{"formula": "SrRaAs2", "sg": "P-6m2, no. 187", "xc": "r2SCAN+rVV10", "Γ_4ph/Γ_total of heat-carrying phonons at 300 K (r2SCAN, BTE) [%]": 6, "largest principal value of the r2SCAN BTE lattice thermal conductivity tensor at 300 K [W/m-K]": 3.14}
{"formula": "rhombohedral GaLaO3", "sg": "R-3c, no. 167", "case": "temperature: 300", "xc": "r²SCAN", "Γ_4ph/Γ_total of heat-carrying phonons at 300 K (r2SCAN, BTE) [%]": 17, "phonon mean free path at which the normalized cumulative κ_L reaches 0.5 (BTE with r2SCAN, T = 300 K) [nm]": 2.9}